Computed values

Crystal  System  Functional  Remark  Result
bond scission of adsorbed CH$_2$C(O)CHC(CH)O that gives CH$_2$C(O)CHC(C)O* and H* on ruthenium (0001)  -  RPBE//rev-vdW-DF2  not checked against measurements  reaction energy for separately adsorbed reactants and products -0.20 eV
the reaction Al(N(CH3)2)F2* → AlF2* + N(CH3)2* on Al-terminated Al3Ti(110)  -  rev-vdW-DF2  this method puts whole depositions too far uphill  reaction energy for separately adsorbed reactants and products 0.40 eV
non-crystalline Al$_2$SiO$_5$  reaction Si-O + H2O → Si-OH + H-O of one molecule with one Si-O bond, attack at the Si of one SiO4 unit, 1.61 Å bond taken as typical, leaving O shared by 2 Si with a bridging angle of 144°  rev-vdW-DF2 on r²SCAN+rVV10 geometries  the same calculation in r2SCAN+rVV10 missed its lab check on reaction energies; a learned potential made the glass; the search is unsure in glasses with a metal  ΔE$_r$ with respect to the isolated gas molecule and the empty glass host (exothermic if < 0) 0.24 eV
surface reaction NH$_2$_ads → NH_ads + H_ads on HfN(100), Hf/N termination  -  rev-vdW-DF2  not checked against measurements; the program warned about an electronic state  reaction energy for separately adsorbed reactants and products 0.66 eV
the reaction cyclo[C(CH2CH3)CH2CH2CH2CH2]* → cyclo[C(CH2CH3)CH2CH2CH2CH]* + H* on Mo(110)  -  RPBE//rev-vdW-DF2  not checked against measurements  reaction energy for separately adsorbed reactants and products -0.67 eV
H* + Ta(CH$_3$)$_2$* → CH$_4$* + Ta(CH$_3$)* on Si-terminated TaSi$_2$(10$\bar{1}$2)  -  RPBE//rev-vdW-DF2  this method puts whole depositions too far uphill  reaction energy for separately adsorbed reactants and products -0.73 eV
reaction Ru(C6H6)* → Ru(cyclo[CCHCHCHCHCH])* + H* on Al-terminated RuAl(100)  -  rev-vdW-DF2  this method puts whole depositions too far uphill  reaction energy for separately adsorbed reactants and products 1.01 eV
amorphous Si3N4 with 4.3 NH2 and 4.3 NH per nm²  reaction N-H* + AlMe3 → N-AlMe2* + CH4 (AlMe3 = trimethylaluminium), 1.16 nm² cell  rev-vdW-DF2//r²SCAN+rVV10  not checked against measurements; its edge-sharing tetrahedra may be unusually reactive; one patch of a glass that a learned potential made; the slab has a lower form  reaction energy to the adsorbed products, relative to the separated reactants -1.50 eV; overall reaction energy, separated reactants to separated products -1.34 eV; annealed-surface reaction energy, separated reactants to separated products -2.15 eV; gaseous product desorption energy 0.15 eV
C$_2$H$_5$* → C$_2$H$_4$* + H* on Al/Ni-terminated NiAl(110) with 4.3 preadsorbed CN per nm²  lateral cell area: 0.94 nm²  rev-vdW-DF2  not checked against measurements; the search may have missed a lower arrangement of the layer  reaction energy for separately adsorbed reactants and products 0.13 eV
reaction Cu(hfac)(vtms)* → Cu(vtms)* + hfac* on Al-terminated θ-CuAl2(001)  hfac: hexafluoroacetylacetonate, vtms: vinyltrimethylsilane, SiC5H12  optB88-vdW//rev-vdW-DF2  this method puts whole depositions too far uphill; the surface itself rearranges  reaction energy for separately adsorbed reactants and products -1.06 eV
elementary step Nb(CH$_3$)$_2$Cl* + * → Nb(CH$_3$)$_2$* + Cl* on NbSi$_2$(10$\bar{1}$2) with Si termination  -  RPBE//rev-vdW-DF2  this method puts whole depositions too far uphill; the surface itself rearranges; a bond is so stretched that an adsorbate may be little more than its pieces  reaction energy for separately adsorbed reactants and products 0.04 eV
breakdown of TiH(NH$_2$) already adsorbed on N/Ti-terminated TiN(100) into TiH* and NH$_2$*  -  RPBE//rev-vdW-DF2  this method puts whole depositions too far uphill  reaction energy for separately adsorbed reactants and products 1.74 eV